Computed values

Within r2SCAN, PaCo3 (space group Pm-3m, No. 221) is found to have a largest atom-resolved magnetic moment of 0.80 Bohr magnetons, a spontaneous magnetization of 0.32 T and a Fermi-level spin polarization magnitude of 76 %.